Calculated properties

r2SCAN+rVV10 run on amorphous Hf-Ta-La-O (cation ratio Hf:Ta:La = 80:15:5) (remark: a learned potential made the glass; this method failed its lab check; its conductivities tend to be low) finished: κAF(300 K) = 0.817 W/m·K, α(300 K) = 0.328 mm²/s
r2SCAN+rVV10 run on amorphous Si-O (7 at.% O, balance Si, 2.329 g/cm3) (remark: a learned potential made the glass; this method failed its lab check; its conductivities tend to be low) finished: κAF(300 K) = 0.748 W/m·K, α(300 K) = 0.443 mm²/s